Calculated properties

ordered In<sub>0.75</sub>Ga<sub>0.25</sub>Te (space group P3m1, #156) | PBE+D3(BJ) | mass density: 5.703 g/cc | average nearest-neighbour interatomic distance: 2.752 Å | lattice constant a: 4.236 Å | c-axis lattice parameter: 17.33 Å | mean Te-site bond distance (CN = 3): 2.810 Å
LiInO<sub>2</sub> (lithium indium oxide) (space group P4/mmm, #123) | rev-vdW-DF2 | mass density: 6.124 g/cc | average nearest-neighbour interatomic distance: 2.015 Å | lattice constant a: 3.781 Å | c-axis lattice parameter: 2.917 Å | mean In-site bond distance (CN = 4): 2.388 Å